Simulation summary

According to rVV10, Mo3NbS4Se4 [Pmm2, orthorhombic] has a N(E) within ~0.4 eV of EF of 0.359 states/eV per atom.

At the PBEsol level, Mo5Ta3 [P4/mmm, tetragonal] shows a N(E) within ~0.4 eV of EF of 0.573 states/eV per atom.

At the LDA level, Ca4MgAg3 [P4/mmm] shows a N(E) within ~0.4 eV of EF of 0.740 states/eV per atom.

At the r²SCAN level, NbHf3CN2 [Imm2, orthorhombic] shows a N(E) within ~0.4 eV of EF of 0.430 states/eV per atom.